Calculated properties

monoclinic In2SrBaO5 (Cm) by PBE -> average distance d_avg from Ba to the 7 nearest atoms 2.778 Å, average distance d_avg from Sr to the 7 nearest atoms 2.712 Å